{"compound": "Hg2SiS4", "space_group": "I-42m", "method": "r2SCAN+rVV10", "n-type DOS effective mass [m_e]": 0.22, "effective density of states in the conduction band at 300 K [per cm³]": 2.6e+18, "energy difference between the first and second conduction bands [eV]": 2.61, "hole mass [m_e]": 0.88, "hole DOS mass m_dh [m_e]": 1.7, "valence-band effective DOS at 300 K [per cm³]": 5.4e+19}
{"compound": "CrK5Cl8", "space_group": "Cmmm", "method": "r2SCAN+U+rVV10", "volume [Å³/atom]": 32.6}